r2SCAN meta-GGA predicts that a Se_O center in alpha-quartz silica (P3221) (total magnetic moment 1 μB for q = -1 and 0 μB for q = -2, metastable configuration at q = -2) (remark: one charge is never the lowest (negative U); it has rearranged away from the named sites; one vibration describes it poorly; one charge would lose its carrier to a band; from an extrapolated curve; such values missed their lab check) has a Huang–Rhys factor in charge state -2, starting from the geometry of charge state -1 of 67.

RPBE//rev-vdW-DF2 gives CH2CNCH adsorbed on Ir(111) (remark: the same calculation in rev-vdW-DF2 missed its lab check) a formation energy taking CH4(g), NH3(g) and H2(g) as reference states of 4.92 eV.

rev-vdW-DF2//r²SCAN+rVV10 gives S-covered Ru(0001) at a coverage of 1.3 S atoms/nm², starting from the clean surface (0.76 nm² supercell) (remark: r2SCAN+rVV10 missed its lab check on level shifts) a work function of 5.25 eV and a Δφ vs. the unmodified surface of 0.02 eV.

r²SCAN-D4//PBE0-D3(BJ) gives the gas-phase reaction ZnMe(dmae) → ZnMe + dmae (dmae: 2-dimethylaminoethoxo) (remark: not checked against measurements) a bond dissociation energy at 298 K (as an enthalpy) of 370.5 kJ/mol.

optB88-vdW//rev-vdW-DF2 gives adsorbed AlH(CH3)Cl on Al-terminated RuAl(100) (remark: the same calculation in rev-vdW-DF2 missed its lab check on binding energies) a harmonic free energy of adsorption at 10 Pa and 200 °C of -0.89 eV, a harmonic free energy of adsorption at 10 Pa and 300 °C of -0.61 eV and a harmonic free energy of adsorption at 10 Pa and 400 °C of -0.33 eV.

HSE06-D3(BJ)//r²SCAN+rVV10 with a ωB97M-V cluster correction predicts that the reaction Cl* + H* → HCl(g) (recombinative desorption) at neighbouring atoms of two dimers in one row (Si-Cl and Si-H) on (001)-(2×1) surface of Si0.5Ge0.5 strained to silicon (−2.0%), hydrogen-terminated away from the reaction site (2.36 nm² supercell) (remark: r2SCAN+rVV10 missed its lab check on barriers; a lower path may exist; one random arrangement of the alloy; the saddle may be that of another motion) has a reaction barrier of 3.34 eV.

r²SCAN+rVV10 predicts that a free-standing (010) film of 7 cation layers cut from polar orthorhombic (Pca21) ZrO2 (polar axis c, bare) (remark: not checked against measurements) has an effective coordination number (ECN) in cation layer 7, counting from the face with higher E_vac of 5.4.

r²SCAN-D4//PBE0-D3(BJ) predicts that gaseous CoCl2(NCMe) (NCMe: acetonitrile) has a quartet → BS doublet spin-state energy ΔE of 52.4 kJ/mol.

r2SCAN meta-GGA predicts that an O atom (neighbours Ga at 1.88 Å (which has 4 O), Ga at 1.94 Å (4 O), Zn at 2.18 Å (4 O), In at 2.31 Å (5 O); 2.68 Å from the defect) at an O vacancy (charge +2; the missing O was bonded to 1 In, 2 Ga and 1 Zn; nearest metals In at 2.2 Å, Zn at 2.4 Å, Ga at 2.5 Å, Ga at 2.8 Å and In at 3.1 Å) in non-crystalline InGaZnO4 formed by cooling at 3 kelvin per picosecond (remark: such values missed their lab check; a learned potential made the glass) has a nuclear quadrupole coupling constant C_Q of ¹⁷O of -3.67 MHz and a η (EFG) of 0.71.

r²SCAN+rVV10 predicts that the surface of amorphous HfO2, initially clean, with HF adsorbed at an areal density of 0.8 nm⁻² (1.20 nm² supercell) (remark: from a provisional projection; one patch of a glass that a learned potential made) has an ICOHP(F-Hf), mean for added F bonded to 1 Hf of -7.09 eV and an average F–Hf ICOBI of added F atoms coordinated to 1 Hf of 0.84.

r²SCAN+rVV10//rev-vdW-DF2 predicts that C6H6_ads on molybdenum (111) (remark: the same calculation in rev-vdW-DF2 missed its lab check) has a ΔE_ads (negative for stable adsorption) of -2.27 eV and an energy of formation from CH4(g) and H2(g) of 5.00 eV.

HSE06 hybrid DFT gives a C vacancy with N in place of Si beside it near the interface of SiO2 on the polar faces of 4H-SiC (3.8 Å deep in 4H-SiC, interface 1, Si-face (0001) 4H-SiC/SiO2) (remark: one site in one model; shallow levels aren't counted; the defect moves or rebonds away from this site; includes a wider rearrangement of the stack; a broken-symmetry spin state) a lowest-formation-energy charge state with the Fermi level at the valence band edge of 4H-SiC of 0.00 e and an equilibrium defect charge with EF aligned to the bottom of the conduction band of 4H-SiC of -3 e.

r²SCAN+rVV10 with HSE06 band edges gives a C_Se center in As2Se3 (arsenic triselenide) (C2/m) (at the 4i position with 3 As nearest neighbours, average bond length 2.64 Å, with elemental reservoirs) (remark: a lower state may be missing; not checked against measurements) a midgap formation energy of 3.37 eV and a thermodynamically stable charge state at EF = E_VBM + Eg/2 of -2 e.

B2GP-PLYP-D3(BJ)//ωB97X-D3(BJ) predicts that the gas-phase dissociative ionization e⁻ + Si(NH2)(OMe)3 → Si(NH2)(OMe)2⁺ + OCH3 + 2 e⁻ (remark: not checked against measurements) has a thermodynamic threshold energy at 0 K of 11.01 eV.

DFT (PBEsol) gives a-Ru80N20 (melted and then quenched) (remark: a learned potential made the glass) a mass density of 11.1 g/cm3.

r²SCAN+rVV10 predicts that the removal of one surface atom as ZnF2(g) on rearranged form of fluorinated wurtzite ZnO(10-10), with F, after adsorbing 6.0 HF per nm² (1.34 nm² cell) (remark: not checked against measurements; a rebuilt layer, which a real surface needn't reach; an upper bound) has a removal energy at the easiest site found, with any ligands taken from the surface of 3.96 eV.